DFT results

- strontium titanium trioxide (R-3c, rhombohedral): r²SCAN+rVV10 magnetic moment 0.00 μB per atom
- RbBaNi4As4 (P4/mmm): GGA-PBE magnetic moment 0.00 μB per atom
- Pd6As2P (C2/m, monoclinic): r²SCAN magnetic moment 0.00 μB per atom
- Y2O2(CO3) (C2/c): r²SCAN magnetic moment 0.00 μB per atom